DFT results

otherwise clean Si(001)-2×1, band of the Ge-H stretch of GeH bonded to three Si (one mode per cell) at the reacting site before the step H* + H* → H2(g) (at neighbouring atoms of two dimers in one row (Si-H and Ge-H)), 2.4 nm² cell / rev-vdW-DF2 / mean length of the stretching bonds: 1.551 Å
(101) surface of α-cristobalite SiO$_{2}$ with 4.9 Q³ silanols/nm², band of the Mo-O stretch of O bonded to Mo and Si (mixed with the Si-O stretch of O bonded to Mo and Si; one mode per cell) at the reacting site before the step O-MoCl4* + H2O → O-MoCl3(OH)* + HCl (earlier: MoCl5 binds at O-H and loses Cl as HCl), 1.6 nm² per periodic cell / rev-vdW-DF2 / mean length of the stretching bonds: 1.803 Å
β-Si$_{3}$N$_{4}$(0001) surface terminated with 6.0 NH$_{2}$ and 6.0 NH per nm², band of the C-H stretch of CH3 bonded to N (the 3rd highest in wavenumber of 4 such; one mode per cell) at the reacting site after the step N-H* + Hf(NEtMe)4 → N-Hf(NEtMe)3* + HNEtMe, 1.5 nm² per periodic cell / DFT (PBEsol) (remark: the product may have lower forms) / mean length of the stretching bonds: 1.110 Å
hydroxylated monoclinic HfO2(001), with 7.6 bridging OH per nm², band of the O-H stretch of OH bonded to two Hf (one mode per cell) at the reacting site after the step O-H* + HfCl4 → O-HfCl3* + HCl, 1.1 nm² cell / r2SCAN+rVV10 (remark: the product may have lower forms) / mean length of the stretching bonds: 0.961 Å / Cartesian force constant between the bond's two atoms (along the bond): 50.1 eV/Å²
hydroxylated α-Al$_{2}$O$_{3}$(0001) surface with 15.3 bridging OH groups per nm², band of the O-H stretch of OH bonded to two Al (the higher in wavenumber of 2 such; 3 modes per cell) at the reacting site before the step O-H* + SiMe3(NMe2) → O-SiMe3* + HNMe2, 1.4 nm² per periodic cell / DFT (PBEsol) / mean length of the stretching bonds: 0.968 Å
Ge(100)-2×1 saturated with one OH and one H per dimer (OH groups aligned on one side of the row), band of the Hf-N stretch of N bonded to two C and Hf (mixed with the rock of CH3 bonded to C; rock of CH3 bonded to N; the highest in wavenumber of 3 such; one mode per cell) at the reacting site after the step O-H* + Hf(NEtMe)4 → O-Hf(NEtMe)3* + HNEtMe, 1.3 nm² per periodic cell / r2SCAN+rVV10 (remark: the product may have lower forms) / mean length of the stretching bonds: 2.013 Å / Cartesian force constant between the bond's two atoms (along the bond): 19.8 eV/Å² / share of the named motion in the band: 31 %